Simulation summary

hybrid DFT (HSE06) run on an adatom of C on free-standing monolayer 2H-MoS2 (remark: the same atoms are lower as another defect; such values missed their lab check) finished: double donor level (+1/+2) above E_v = -0.17 eV, double donor level (+1/+2) below E_c = 2.39 eV, (+2/+1) charge transition level relative to the vacuum level = -6.54 eV, donor level (0/+1) above E_v = 0.78 eV, donor level (0/+1) below E_c = 1.44 eV, (+1/0) charge transition level relative to the vacuum level = -5.60 eV
hybrid DFT (HSE06) run on hawleyite (CdS), substitutional chromium impurity at the cadmium site (remark: less sure for a partly filled d or f shell; this method missed its lab check) finished: donor level (0/+1) above E_v = 0.86 eV, donor level (0/+1) below E_c = 1.25 eV [expt.: CdS (P63mc): defect level above the valence band = 1.47 eV (for Cr, donor (0/+), substitutional on cation site)]
hybrid DFT (HSE06) run on 4H-SiC, pair made of a carbon vacancy defect and a substitutional phosphorus impurity at the carbon site, lowest formation energy configuration for each q (remark: its two charges lie on unlike sites or axes; not checked against measurements) finished: transition level (−1/+1) above E_v = 2.29 eV, dε(+1/-1)/dP, referenced to the VBM = 4 meV/GPa, d[E_C − ε(+1/-1)]/dP = -2 meV/GPa
r2SCAN+rVV10 with HSE06 band edges run on γ-InSe in R3m, Sb on Se's site, on the 3a site with 3 In neighbours at a mean 2.65 Å (remark: this method missed its lab check) finished: acceptor level (−1/0) above E_v = 0.15 eV, acceptor level (−1/0) below E_c = 1.00 eV
HSE06 on r2SCAN geometries run on an extra Ga atom in amorphous Al2O3, mean over cells' lowest sites (remark: not checked against measurements; a learned potential made the glass; charge or spin leaves the guest in some cells; an electronic state is unsure) finished: donor level (0/+1) above E_v = 4.86 eV
DD-r2SCAN run on wurtzite AlN in No. 186, pair made of a nitrogen vacancy defect and a substitutional oxygen impurity at the nitrogen site, lowest formation energy configuration for each q (remark: not checked against measurements) finished: donor level (0/+1) above E_v = 4.60 eV, dε(+1/0)/dP, referenced to the VBM = 5 meV/GPa, d[E_C − ε(+1/0)]/dP = 39 meV/GPa
DD-PBE0 on r2SCAN geometries run on additional lead atom in the amorphous InGaZnO4 matrix, lowest-energy site per supercell, averaged over supercells (remark: not checked against measurements; a learned potential made the glass) finished: transition level (+2/+4) above E_v = 1.24 eV
G0W0 from r2SCAN + r2SCAN+rVV10 relaxation energies run on 2H-WS2, substitutional ruthenium impurity at the tungsten site (remark: less sure for a partly filled d or f shell; not converged with the cell's size; not checked against measurements) finished: donor level (0/+1) above E_v = 0.49 eV
r2SCAN+rVV10 run on substitutional Zn on the Sn site in a freestanding puckered SnSe monolayer (remark: such values missed their lab check) finished: transition level (−2/0) above E_v = 1.47 eV, transition level (−2/0) below E_c = -0.08 eV, (0/-2) charge transition level relative to the vacuum level = -3.18 eV
r2SCAN+rVV10 on r2SCAN geometries run on additional zinc atom in the amorphous AlN matrix, lowest-energy site per supercell, averaged over supercells (remark: not checked against measurements; a learned potential made the glass) finished: transition level (0/+2) above E_v = 1.29 eV
DD-r2SCAN run on θ-Al2O3, oxygen–aluminum divacancy, lowest formation energy configuration for each q (remark: not checked against measurements) finished: acceptor level (−1/0) above E_v = 2.94 eV, dε(0/-1)/dP, referenced to the VBM = 5 meV/GPa, d[E_C − ε(0/-1)]/dP = 41 meV/GPa
DD-r2SCAN run on wurtzite GaN, interstitial ruthenium atom, spin state with total moment 1 μB for defect charge +1 and 0 μB for defect charge 0, metastable form of the defect at charge +1 (remark: one charge is never the lowest (negative U); the spin is unsure) finished: donor level (0/+1) above E_v = 2.61 eV, donor level (0/+1) below E_c = 1.08 eV
DD-PBE0 on r2SCAN geometries run on additional molybdenum atom in the amorphous Zr2Al2O7 matrix, lowest-energy site per supercell, averaged over supercells (remark: not checked against measurements; a learned potential made the glass) finished: transition level (+5/+6) above E_v = 1.40 eV, transition level (+4/+5) above E_v = 2.01 eV, transition level (+3/+4) above E_v = 2.89 eV, triple donor level (+2/+3) above E_v = 4.23 eV
hybrid DFT (HSE06) run on monoclinic InAl7N8 in No. 8, interstitial tungsten atom, ordered phase of the alloy (remark: a lower state may be missing; spin-orbit coupling matters here, and is left out; less sure for a partly filled d or f shell; the host's gap may be too narrow; this method missed its lab check) finished: transition level (+3/+4) above E_v = 1.20 eV, transition level (+3/+4) below E_c = 3.35 eV, triple donor level (+2/+3) above E_v = 2.08 eV, triple donor level (+2/+3) below E_c = 2.47 eV, double donor level (+1/+2) above E_v = 2.93 eV, double donor level (+1/+2) below E_c = 1.62 eV
DD-r2SCAN run on β-Si3N4, nitrogen self-interstitial, spin state with total moment 1 μB for defect charge 0 and 0 μB for defect charge -1, metastable form of the defect at charge -1 finished: acceptor level (−1/0) above E_v = 3.45 eV, acceptor level (−1/0) below E_c = 3.50 eV
dielectric-dependent range-separated hybrid r2SCAN run on free-standing hexagonal BN monolayer with one N atom replaced by SH (remark: such values missed their lab check) finished: donor level (0/+1) above E_v = 0.78 eV, (+1/0) charge transition level relative to the vacuum level = -7.06 eV, acceptor level (−1/0) above E_v = 7.27 eV, (0/-1) charge transition level relative to the vacuum level = -0.58 eV
HSEsol run on cubic BAs, pair made of an interstitial hydrogen atom and a boron vacancy defect, lowest formation energy configuration for each q (remark: not checked against measurements) finished: acceptor level (−1/0) above E_v = 0.59 eV, dε(0/-1)/dP, referenced to the VBM = -14 meV/GPa, d[E_C − ε(0/-1)]/dP = 8 meV/GPa
DFT (r2SCAN) run on substitutional N at the O site in amorphous Ga2O3, O site, d(Ga–O) = 1.84, 1.84, 1.91 Å in the defect-free cell (remark: a learned potential made the glass; not checked against measurements, and a related check on crystals missed; one site in one model; may include the glass's own relaxation) finished: transition level (−1/+1) above E_v = 0.74 eV
HISS run on diamond cubic Si in Fd-3m, interstitial As, net spin 0 μB at charge +3 and 1 μB at charge +2 (remark: the same atoms are lower as another defect; it has rearranged away from the named sites; one charge is never the lowest (negative U); this method missed its lab check) finished: triple donor level (+2/+3) above E_v = 0.55 eV, triple donor level (+2/+3) below E_c = 0.87 eV
r2SCAN with HSE06 band edges run on monoclinic GaAl7N8 in No. 8, interstitial boron atom, ordered phase of the alloy (remark: a lower state may be missing; the host's gap may be too narrow) finished: double donor level (+1/+2) above E_v = 2.93 eV, double donor level (+1/+2) below E_c = 2.30 eV, donor level (0/+1) above E_v = 3.52 eV, donor level (0/+1) below E_c = 1.70 eV, acceptor level (−1/0) above E_v = 4.08 eV, acceptor level (−1/0) below E_c = 1.15 eV
DFT (r2SCAN) run on monoclinic HfZrO4 in No. 7, pair made of a substitutional carbon impurity at the oxygen site and a substitutional aluminum impurity at the hafnium site, ordered alloy, lowest-energy configuration for each charge state (remark: not checked against measurements) finished: transition level (0/+3) above E_v = 2.58 eV, dε(+3/0)/dP, referenced to the VBM = 0 meV/GPa, d[E_C − ε(+3/0)]/dP = 13 meV/GPa
r2SCAN+rVV10 + spin-orbit coupling run on V-for-W substitution in 4% biaxially tensile-strained freestanding monolayer 2H-WSe2 (remark: such values missed their lab check) finished: acceptor level (−1/0) above E_v = 0.46 eV, acceptor level (−1/0) below E_c = 0.50 eV, (0/-1) charge transition level relative to the vacuum level = -4.80 eV
DFT (r2SCAN) run on cubic GaP, pair made of a phosphorus vacancy defect and a substitutional nitrogen impurity at the phosphorus site, lowest formation energy configuration for each q (remark: one charge would lose its carrier to a band; not checked against measurements) finished: transition level (+1/+3) above E_v = -0.11 eV, dε(+3/+1)/dP, referenced to the VBM = -84 meV/GPa, d[E_C − ε(+3/+1)]/dP = 65 meV/GPa
r2SCAN with HSE06 band edges run on bixbyite In2O3 in Ia-3, B on O's site (remark: an unsure finite-size correction; a charge may not be stable; the host's gap may be too narrow; the carriers probably lie mostly on the host's atoms) finished: transition level (+4/+5) above E_v = 1.64 eV, transition level (+4/+5) below E_c = 0.96 eV, transition level (+3/+4) above E_v = 1.75 eV, transition level (+3/+4) below E_c = 0.86 eV